Relaxed structures from a DFT study of the aqueous oxidation of the Si-B bond of SiH2(OH)-BH3⁻ (a cluster model of boron-doped silicon) by H2O2 with HF; 3 further explicit waters, its parts already together, one-step oxidation

They can include metastable forms and fragments. Learned potentials proposed many of the starting structures.

The reactants' complex (1 B, 1 F, 15 H, 6 O and 1 Si atoms, charge -1, singlet), relaxed in B3LYP-D4 in a continuum of water:
24
pbc="F F F"
O 1.353 -0.763 0.552
Si 1.688 0.923 0.386
B 0.156 2.152 0.714
O -1.852 -2.065 0.253
O -1.064 -1.603 1.367
F 2.128 -2.332 -1.065
O 0.728 -1.138 -3.105
O -2.349 0.583 2.154
O -1.367 -0.21 -1.59
H 1.8 -1.659 -0.337
H 2.87 1.125 1.288
H 2.294 0.978 -0.985
H -0.803 1.916 -0.026
H 0.579 3.289 0.482
H -0.185 2.087 1.9
H -1.651 -1.389 -0.462
H -1.59 -0.826 1.722
H 0.443 -1.031 0.855
H 1.298 -1.598 -2.452
H 1.281 -0.422 -3.453
H -1.644 1.226 1.917
H -2.448 0.667 3.116
H -0.592 -0.484 -2.141
H -1.073 0.575 -1.089

The products' complex (1 B, 1 F, 15 H, 6 O and 1 Si atoms, charge -1, singlet), relaxed in B3LYP-D4 in a continuum of water:
24
pbc="F F F"
O -0.625 -1.706 -0.63
Si 0.718 -2.451 -1.255
B -0.72 1.366 -1.842
O 0.232 2.044 -0.82
O -0.871 2.652 1.497
F 2.002 0.608 0.146
O 2.015 -1.46 -1.302
O 0.621 0.588 2.428
O -1.082 -1.587 2.094
H -0.889 -0.824 -0.983
H 0.473 -2.914 -2.641
H 0.925 -3.61 -0.356
H -1.503 0.624 -1.233
H -1.362 2.252 -2.402
H -0.021 0.735 -2.627
H -0.254 2.362 0
H -1.811 2.419 1.539
H 1.187 0.54 1.618
H 0.981 1.435 -0.464
H 2.045 -0.655 -0.692
H -0.393 1.9 1.944
H 0.042 -0.207 2.374
H -0.762 -2.414 2.485
H -0.947 -1.696 1.123

An intermediate (1 B, 1 F, 15 H, 6 O and 1 Si atoms, charge -1, singlet), relaxed in B3LYP-D4 in a continuum of water:
24
pbc="F F F"
O 0.361 0.708 1.137
Si -1.35 0.483 1.141
B -2.448 -1.361 1.836
O 2.943 -0.705 -2.111
O 1.895 -1.229 -2.957
F -1.202 -0.372 -0.346
O 1.415 2.337 -0.842
O 0.045 0.674 -2.577
O 2.034 -1.315 0.342
H 0.694 1.037 1.986
H -2.028 1.629 0.465
H -1.523 0.923 2.57
H -1.204 -1.241 1.844
H -2.736 -2.303 1.12
H -2.819 -1.377 2.994
H 2.628 -0.954 -1.196
H 1.188 -0.524 -2.883
H -2.952 -0.34 1.3
H 1.059 1.806 -0.091
H 1.035 3.22 -0.725
H 0.555 1.364 -2.089
H -0.498 0.271 -1.869
H 1.505 -2.127 0.328
H 1.404 -0.605 0.622
